DFT results

compound; symmetry; method; result
AsF3; #63; r2SCAN+D3(BJ); V/N 13.6 Å³ per atom
Ba2Ca2As2O; #139; SevenNet-0 (machine-learned potential); "Voigt–Reuss–Hill shear modulus 21.24 GPa; Hill-averaged Young's modulus 54.19 GPa; elastic tensor component C11 76.22 GPa; elastic tensor component C12 36.10 GPa; elastic tensor component C13 22.56 GPa; elastic tensor component C33 55.92 GPa"
Rh2AlB2; I4/mmm; PBEsol; product of resistivity and electron mean free path along the c direction 32.70 10⁻¹⁶ Ω m²
TaVMn; Imma; r2SCAN+rVV10; formation energy -0.15 eV per atom